Task: estimate the HSE result for a (11-20) film of W2C (about 10 Å thick, with Mo for the outermost W).
Answer: work function 3.42 eV